Formula & Symmetry & System & Functional & Remark & Result \\
\hline
CaV2O6 & C2/m & - & GGA-PBEsol & - & lowest zone-center optical phonon frequency (negative if imaginary) 87.18 1/cm; average ε_∞ 3.839; directionally averaged long-wavelength refractive index 1.959 \\
NiAs-type PtSn & P6_3/mmc & -0.75% (0001) biaxial strain & PET-OMat-S (machine-learned potential) & - & lowest zone-center optical phonon frequency (negative if imaginary) 79.88 1/cm \\
CsRbGeCl4 & I4mm & -1% axial strain in the [110] direction & PET-MAD-S 1.6 (machine-learned potential) & - & lowest zone-center optical phonon frequency (negative if imaginary) -106.8 1/cm \\
InHfF5 & Imm2 & - & GGA-PBEsol & doubtful: the cell may not be fully relaxed & lowest zone-center optical phonon frequency (negative if imaginary) -25.53 1/cm \\